Task: estimate the rVV10 result for γ-H4NBr (space group #129) (-0.75% uniaxial strain along [100]) (remark: without LO-TO splitting).
Answer: top optical phonon 3138 cm⁻¹
Measurements on unstrained H4NBr (phase II, disordered cubic (CsCl type), P-43m) find a highest zone-centre phonon of 3135 cm⁻¹ (single crystal, 300 K, F2 N-H stretch (nu3), highest Raman-active fundamental, Raman scattering).

Q: What does LDA give for HfH2SeS (space group #12) (remark: doubtful: it includes the strain energy of another functional's geometry)?
A: The energy of formation is -0.9 eV per atom.

Q: What does MACE-MPA-0 (machine-learned potential) give for intermetallic TiMo5Ir2 (space group #115)?
A: The energy of formation is -0.2 eV per atom.

Task: estimate the PBEsol result for YCrF6 (space group Fm-3m).
Answer: net moment 0.4 μB per atom